Computed values

Crystal	System	Functional	Remark	Result
Mg-Si co-doped wurtzite Al$_{0.67}$Sc$_{0.33}$N with 8.33% Mg and 8.33% Si on the cation sites	relaxed lattice parameters and positions (zero stress), one Al$_{24}$Sc$_{16}$Si$_4$Mg$_4$N$_{48}$ SQS, no configurational averaging	DFT-PBEsol	not checked against measurements	lattice constant a 3.277 Å; lattice constant c 4.976 Å
Ruddlesden-Popper Sr2TiO4 with 1 La for Sr and 1 Sc for Ti in 4 formula units	lowest arrangement found, stress-free, space group P1, the ideal Ruddlesden-Popper cell's axes a ≤ b	r2SCAN+rVV10	not checked against measurements	lattice constant a 3.909 Å; lattice constant b 3.914 Å; lattice constant c 12.596 Å; volume per formula unit 96.35 Å³; mean bond angle at the anions that join octahedra 173.8 degrees; largest deviation of a cell angle from 90° 0.2 degrees